Formula & Symmetry & System & Theory & Remark & γ_surf [J/m^2] \\
\hline
orthorhombic W2GeSi3(010) surface & Amm2 & 9.2 Å slab & DFT-PBEsol & doubtful: it includes the strain energy of another functional's geometry & 2.36 \\